DFT results

Formula & Space group & Functional & Result & experiment \\
\hline
ScMgCu & P-62m & DFT (r2SCAN) & electrons per atom (filled shells, Sc 3d) 2.0; band centre from the Fermi level (filled shells, Sc 3d) -1.42 eV; electrons per atom (filled shells, Cu 3d) 9.8; band centre from the Fermi level (filled shells, Cu 3d) -3.27 eV & - \\
MgZrZnIn & Pmmm, orthorhombic & DFT (r2SCAN) & elastic constant (C44) 65.1 GPa; elastic constant (C55) 65.3 GPa; elastic constant (C66) 75.3 GPa & - \\
VPd₂ & Immm, orthorhombic & DFT (r2SCAN) & states at the Fermi level 0.63 per eV per atom & - \\
CaAl₂Si₃O₁₀ & Cc, monoclinic & DFT (r2SCAN) & mean electron mass 0.54 electron masses & - \\
CaPd₄Sn₁₂ & Im3̄, cubic & DFT (r2SCAN) & reflectance (450 nm) 65 %; reflectance (550 nm) 68 %; reflectance (633 nm) 66 %; reflectance (650 nm) 64 % & - \\
GaTeBr & Cmc2₁, orthorhombic & r2SCAN+rVV10 & shear modulus 13.6 GPa; Young's modulus 33.5 GPa; Poisson ratio 0.23; density 4.97 g/cm³; hydrostatic bulk modulus 18.2 GPa; universal anisotropy index 2.2 & GaTeBr (phase not stated): density = 4.83 g/cm³ \\
niobium tin carbide MAX phase & - & DFT (r2SCAN) & resistivity times mean free path along worst axis 20.8 ×10⁻¹⁶ Ω m² & - \\
MgCrRh2 & P4/mmm & DFT (r2SCAN) & log moment slope with log volume 0.80; hydrostatic bulk modulus 154 GPa & - \\